We ran r2SCAN+rVV10 on rhombohedral MgSb2Te4 (space group R-3m) and found that its incompressibility is 33 GPa.